First-principles data

LDA gives an Al$_\text{Ni}$ center in RuNi in R$\bar{3}$m (1 out of 16) a density of states within about 0.4 eV of the Fermi level of 1.450 states/eV per atom.

rev-vdW-DF2 predicts that a two-dimensional (2D) nanosheet of HfTiS$_2$Se$_2$ has a density of states within about 0.4 eV of the Fermi level of 0.154 states/eV per atom.

TPSS predicts that GaAlPSb in R3m has a density of states within about 0.4 eV of the Fermi level of 0.078 states/eV per atom.

GGA-PBEsol gives a Te$_\text{Br}$ center in a sheet of Ca$_2$CuO$_2$Br$_2$ (1 out of 8) (remark: doubtful) a density of states within about 0.4 eV of the Fermi level of 0.241 states/eV per atom.

r²SCAN predicts that Ti substituting for Hf in HfZrN2 in P-3m1 (1 in 8) has a density of states within about 0.4 eV of the Fermi level of 0.261 states/eV per atom.

LDA (VWN) gives LaCu$_2$Ge$_2$ in I4/mmm a density of states within about 0.4 eV of the Fermi level of 0.271 states/eV per atom.

r²SCAN gives a Sn$_\text{Si}$ center in Ta$_2$SiGe in Pmm2 (1 out of 8) a density of states within about 0.4 eV of the Fermi level of 0.386 states/eV per atom.

r²SCAN predicts that a Zn$_\text{Si}$ center (4-fold site) in ThRhSi$_3$ in I4mm (1 out of 15) has a density of states within about 0.4 eV of the Fermi level of 0.342 states/eV per atom.

r²SCAN gives a Ga$_\text{Si}$ center in Zr$_2$SiGe in Pmn2$_1$ (12.5% Ga doping) a density of states within about 0.4 eV of the Fermi level of 0.299 states/eV per atom.

LDA predicts that a Ta$_\text{Ti}$ center in TiAu$_4$ in I4/m (25% Ta doping) (remark: doubtful) has a density of states within about 0.4 eV of the Fermi level of 0.558 states/eV per atom.

GGA-PBEsol predicts that a neutral H$_\text{i}$ center in Cu$_2$Al$_3$ in P$\bar{3}$m1 (cell size N$_{atoms}$ = 30) has a density of states within about 0.4 eV of the Fermi level of 0.275 states/eV per atom.

GGA-PBE predicts that Ag3Pb3AuBi in Pmm2 has a density of states within about 0.4 eV of the Fermi level of 0.379 states/eV per atom.

LDA gives a neutral C$_\text{Ge}$ center (site 3 of 7) in Ge$_7$C in P3m1 (cell size N$_{atoms}$ = 32) a density of states within about 0.4 eV of the Fermi level of 0.132 states/eV per atom.

GGA-PBE predicts that a Ga$_\text{As}$ center (5-fold site) in LaIr$_2$As$_2$ in Cmme (1 out of 12) has a density of states within about 0.4 eV of the Fermi level of 0.516 states/eV per atom.

TPSS predicts that a neutral F interstitial in SnGe2 in P3m1 (24-atom cell) has a density of states within about 0.4 eV of the Fermi level of 0.141 states/eV per atom.

PBE+D3(BJ) gives HfZrTiSe$_6$ in P3m1 a density of states within about 0.4 eV of the Fermi level of 0.214 states/eV per atom.

GGA-PBEsol predicts that HfTi$_2$NbN$_4$ in Pmm2 has a density of states within about 0.4 eV of the Fermi level of 0.410 states/eV per atom.

r2SCAN+SOC predicts that an As$_\text{Si}$ center in ThSiS in I4/mmm (1 out of 10) has a density of states within about 0.4 eV of the Fermi level of 0.206 states/eV per atom.

GGA-PBEsol predicts that nickel monosulfide (NiS) in P$\bar{3}$m1 has a density of states within about 0.4 eV of the Fermi level of 0.747 states/eV per atom.

r²SCAN predicts that a neutral Va$_\text{O}$ center in cubic rhenium(VI) oxide in Pm$\bar{3}$m (cell size N$_{atoms}$ = 32) (remark: doubtful) has a density of states within about 0.4 eV of the Fermi level of 0.303 states/eV per atom.

GGA-PBEsol predicts that V$_2$CSi in R$\bar{3}$m has a density of states within about 0.4 eV of the Fermi level of 0.909 states/eV per atom.

r²SCAN gives Pb2PF in R-3m a density of states within about 0.4 eV of the Fermi level of 0.041 states/eV per atom.

GGA-PBEsol gives a neutral Va$_\text{Al}$ center (13-fold site) in PtNi$_3$Al$_4$ in P4/mmm (cell size N$_{atoms}$ = 32) a density of states within about 0.4 eV of the Fermi level of 0.438 states/eV per atom.

r2SCAN+rVV10 predicts that SnSi$_4$CGe$_4$ in Cm has a density of states within about 0.4 eV of the Fermi level of 0.099 states/eV per atom.